DFT results

In₂AlN₃ [I4̄m2, #119] by DFT (LDA) -> C13 134.4 GPa, C33 199.8 GPa, C44 94.42 GPa, Voigt-Reuss-Hill Poisson ratio ν_VRH 0.316, estimated Vickers hardness (empirical correlation) 9.949 GPa, polycrystalline longitudinal elastic wave velocity vl 6.301 km/s
SnSi₅C₆ [P3m1, #156] by GFN1-xTB (tight binding) -> C13 82.63 GPa, C33 424.7 GPa, C44 96.80 GPa